DFT results

formula & symmetry & case & method & remark & result \\
\hline
Ba3Mg3CdAu4 & Cm, #8 & - & SevenNet-0 (machine-learned potential) & - & ΔHf -0.60 eV per atom \\
SrGa2Al6 & P4/mmm & Ni substituting for Al (site 2 of 3), 1 in 24 & MS0 & doubtful & electronic DOS in a window of about ±0.4 eV centered on the Fermi energy 0.389 states/eV per atom \\
keithconnite (Pd20Te7) & - & Bi at the Pd position (BiPd) (site 3 of 4), 1 in 20 & r2SCAN+SOC & doubtful: it includes the strain energy of another functional's geometry & substitutional energy 1.00 eV \\
Mg4Ga2N & I41/amd, #141 & neutral Mg vacancy (VMg) (9-fold site), 28-atom cell, from the pure elements & PBEsol & - & E_form 1.40 eV \\
TiMnFePt & F-43m & (110) surface, 6.4 Å film & PET-OMat-S (machine-learned potential) & - & specific surface energy 1.91 J/m2 \\
orthorhombic copper cadmium germanium selenide & - & (010) surface, 13.7 Å film & HISS & - & electron affinity χ 4.53 eV \\
Ti2NbSn & Fm-3m, #225 & Al at the Sn position (AlSn), 1 in 8 & PBEsol & - & substitutional energy 0.28 eV \\
Ni3Fe & P4/nmm, #129 & (100) surface, 3.7 Å film & PBEsol & - & electronic DOS in a window of about ±0.2 eV centered on the Fermi energy 1.448 states/eV per atom; near-EF spin polarization -76.26 %; maximum site-projected spin moment 2.807 μ_B \\